amorphous In-Ga-Zn oxide (In:Ga:Zn = 1:3:2), defect-free; LAK ΔSCF on r²SCAN geometries (remark: such values missed their lab check; a learned potential made the glass); Δ(mean ΔBE O 1s − In 3d) vs crystalline In$_{2}$O$_{3}$, highest among 8 quenched samples 0.44 eV; spread (1 SD) of the change in the mean O 1s − In 3d core-level binding energy separation among 8 quenched structures 0.12 eV; shift of the mean BE(O 1s) − BE(Zn 2p) versus crystalline ZnO, averaged over 8 quenched samples -0.23 eV; lowest value over 8 quenched samples of the change in the mean O 1s less Zn 2p binding-energy difference relative to crystalline ZnO -0.32 eV; Δ(mean ΔBE O 1s − Zn 2p) vs crystalline ZnO, highest among 8 quenched samples -0.11 eV; spread (1 SD) of the change in the mean O 1s − Zn 2p core-level binding energy separation among 8 quenched structures 0.08 eV
gallium zinc oxide (amorphous, 2 Ga per 1 Zn), 11 O atoms (those within 4 Å of the defect) at interstitial H (charge -1; as H on metal; nearest metals Ga at 1.6 Å, Ga at 2.0 Å, Ga at 2.5 Å, Ga at 3.1 Å and Zn at 3.4 Å); DFT-r2SCAN (remark: not checked against measurements; a learned potential made the glass; usually not the lowest form at this charge; without the cell's charged background, about 0.2 eV higher per unit of positive charge); average defect-induced change in the initial-state O 1s binding energy of the same atoms -0.15 eV
amorphous indium gallium zinc oxide with an atomic ratio of In:Ga:Zn = 1:1:2, O atom (of a hydroxyl; neighbours Zn at 1.98 Å (which has 4 O), In at 2.24 Å (6 O), In at 2.39 Å (6 O); H at 0.968 Å; 0.97 Å from the defect) at interstitial H (charge -1; as a hydroxyl; nearest metals Zn at 2.4 Å, In at 2.6 Å, In at 2.7 Å, Ga at 2.9 Å and Zn at 2.9 Å); HSE06 on r²SCAN geometries (remark: such values missed their lab check; a learned potential made the glass; it may ionize in a larger cell; metals trap two of the electrons, and in HSE06 such forms are almost never as stable as charge +1; includes a lasting rearrangement of the glass); ¹⁷O QCC (C_Q) -6.52 MHz; electric field gradient asymmetry parameter 0.04
a-Ga$_{2}$O$_{3}$, O atom (bonded to 3 Ga; 2.84 Å from the defect) at interstitial H (charge -1; as H on metal; nearest metals Ga at 1.5 Å, Ga at 2.6 Å, Ga at 3.4 Å, Ga at 3.4 Å and Ga at 3.5 Å); DFT-r2SCAN (remark: such values missed their lab check; a learned potential made the glass; usually not the lowest form at this charge); ¹⁷O QCC (C_Q) 4.95 MHz; electric field gradient asymmetry parameter 0.37
splitting of Ni(CO)$_{2}$* into Ni(CO)* and CO* on the silicon-terminated (111) face of NiSi$_{2}$ already carrying 15.6 adsorbed nickel atoms per square nanometer, in-plane cell area 1.15 nm²; rev-vdW-DF2 (remark: this method puts whole depositions too far uphill); Δ$_{r}$E for separately adsorbed species 0.20 eV
zirconium(IV) carbide (Fm$\bar{3}$m, #225), vacancy-mediated migration of gold, replacing carbon, with a carbon-site vacancy as its partner; DFT-r2SCAN (remark: not checked against measurements); E$_{b}$(solute–vacancy), with E$_{b}$ > 0 for attraction 0.13 eV
indium gallium oxide (amorphous, 1 In per 1 Ga), O atom (bonded to 2 In and 1 Ga; 3.80 Å from the defect) at an O vacancy holding one H (charge +1; as H on metal; the missing O was bonded to 3 Ga; nearest metals Ga at 1.7 Å, Ga at 2.0 Å, Ga at 2.3 Å, Ga at 3.3 Å and In at 3.5 Å); DFT-r2SCAN (remark: not checked against measurements; a learned potential made the glass; without the cell's charged background, about 0.2 eV higher per unit of positive charge; with the core hole its sign may differ); initial-state O 1s binding energy relative to the average for oxygen in the defect-free film -0.04 eV; initial-state O 1s core-level binding energy shift relative to the same atom in the defect-free structure -0.04 eV
zincblende indium monophosphide (F$\bar{4}$3m, #216), oxygen interstitial defect, charge 0, C1 but nearly Cs symmetry, local vibrational mode: the 2nd highest of 5 found about its light atoms; DFT-r2SCAN (remark: the defect has a further local mode, which wasn't calculated); ν$_{harm}$(¹⁸O) − ν$_{harm}$(¹⁶O) for isotopic substitution of the defect O -9.1 cm^-1
amorphous indium gallium zinc oxide with an atomic ratio of In:Ga:Zn = 2:3:1, In atom (bonded to 6 O; 3.57 Å from the defect) at interstitial H (charge -1; as H on metal; nearest metals Ga at 1.5 Å, Ga at 2.5 Å, Ga at 2.7 Å, In at 2.9 Å and In at 3.2 Å); HSE06 on r²SCAN geometries (remark: such values missed their lab check, which had only other elements; a learned potential made the glass; usually not the lowest form at this charge); C_Q (e²qQ/h) of ¹¹⁵In -143 MHz
β-ZrF$_{4}$(100) with one extra ZrF$_{4}$ unit, reaction Zr* + N2H4(g) → Zr(N2H4)* at the added Zr atom (originally bonded to 6 F), surface area of 1.54 nm² per cell; r²SCAN+rVV10 (remark: not checked against measurements); ΔE of ligand uptake -2.31 eV
HfO2 (Pca21), La on Hf's site next to Y on Hf's site, charge -1, spin 1/2, about C1 symmetry, nucleus: O with 1 Hf at 2.06 Å, 1 O at 2.12 Å, 1 Y at 2.23 Å and 1 La at 2.29 Å, with the most spin; PBEsol on HSE06 geometries (remark: this charge is never the stable one; the electron may be partly the host's own); a$_{iso}$(¹⁷O) -35.0 MHz; anisotropic ¹⁷O hyperfine coupling constant b (A∥ = a + 2b) -71.9 MHz; ¹⁷O quadrupole coupling constant -7.05 MHz; site spin magnetisation (Voronoi-cell integration) 0.451 electrons
clean aluminum (111) surface, ordered monolayer of the amine C18H39N (R-NH2 → RNH2*, R = octadecyl), packing density 3.63 molecules/nm², 1 per supercell; optB88-vdW on rev-vdW-DF2 geometries (remark: this kind of calculation missed its lab check; such changes were mostly too negative; noisy by about 0.05 eV; a thicker slab binds a little more weakly); change in work function after coating (Δφ) -2.37 eV
α-cristobalite SiO2(101) with 4.9 single silanols per nm², etch step (*NH)SiF(CH3)2 + HF(g) + NH3(g) → *NH2 + NH3(g) + SiF2(CH3)2(g) (HF breaking the last Si-N back bond, with NH3 as the proton's relay), 1.63 nm² cell; r²SCAN+rVV10 (remark: this method missed its lab check on barriers; a higher saddle may lie on the way; a proton is already shared or passed in the adsorbed state); activation energy E$_{a}$ with respect to the adsorbed reactant state 0.63 eV; largest forward energy span between any two states of the reaction profile, including desorption 1.08 eV
SiH$_{4}$* → SiH$_{3}$* + H* on Br-precovered, Si-terminated TaSi$_{2}$(10$\bar{1}$2) (7.9 Br/nm²), in-plane cell area 1.53 nm²; rev-vdW-DF2 (remark: the layer has a lower arrangement that the search missed; the surface itself rearranges; the layer rearranges into a higher form than its reference, and a lower one may exist; may include a further rebuilding of the surface; getting through the layer probably has a higher barrier); stretched Si-H bond length in the TS geometry (bond breaking) 2.07 Å; magnitude of the TS imaginary frequency with the slab atoms held fixed 146 cm^-1; total net Bader charge of the adsorbed species in the TS geometry -0.82 e; zero-point energy correction to the forward activation energy -0.07 eV
α-Al$_{2}$O$_{3}$(0001) bearing 5.1 terminal OH and 5.1 bridging OH per nm² (hydroxylated), reaction O-H* + SiH2Cl2 → O-SiH2Cl* + HCl (first ligand exchange), in-plane supercell area of 1.37 nm²; HSE06-D3(BJ)//r²SCAN+rVV10 (remark: not checked against measurements); binding energy of the reactant to the surface (negative if bound) -0.63 eV; reaction energy after byproduct desorption, relative to the separated reactants -0.65 eV; reaction energy ΔE$_{r}$ before product desorption, referenced to the separated reactants -0.77 eV; desorption energy E$_{des}$ of the gaseous product 0.13 eV
gas-phase insertion reaction of SiH$_{2}$ with IrH(PF$_{3}$)$_{4}$ giving Ir(SiH$_{3}$)(PF$_{3}$)$_{4}$; PBE0-D3(BJ)//ωB97X-D3(BJ) (remark: the same calculation in ωB97M-V missed its lab check on transition metals' reaction enthalpies); H(products) − H(reactants) at 298 K -279.9 kJ mol⁻¹